According to HSE06 ΔSCF on r²SCAN geometries, an O atom (of a hydroxyl; neighbours Ga at 1.87 Å (which has 4 O), In at 2.14 Å (6 O); H at 1.022 Å; 1.02 Å from the defect) at interstitial H (charge +1; as a hydroxyl; nearest metals Ga at 2.3 Å, Zn at 2.5 Å, Zn at 2.7 Å, In at 2.8 Å and In at 3.5 Å) in amorphous InGaZnO4 cooled from the melt at 270 K/ps (remark: a learned potential made the glass; includes a lasting rearrangement of the glass; without the cell's charged background, about 0.2 eV higher per unit of positive charge) has an O 1s core-level binding energy shift relative to the O average in the defect-free film of 0.92 eV.